Calculated properties

SrSi7P10 in P1, interstitial H, in the growth that favours it most by r²SCAN with HSE06 band edges → E_form at the VBM (q = +1) -0.11 eV, E_form at the VBM (q = 0) 1.23 eV, E_form at the VBM (q = -1) 2.60 eV
triclinic AuSeO3 in P-1, (001) surface plane, terminated by half a plane of Au over O, from the bulk band edges by DFT-HSE06 → CBM depth below vacuum 5.10 eV
orthorhombic MnAlF5 in Cmcm, neutral Al vacancy, Al-rich by r²SCAN+U → ΔM_tot 1 μ_B
rhombohedral Sc8C4N in R-3m by DFT-r2SCAN → saturation magnetization 0.062 T, electron spin polarisation at ε_F -51 %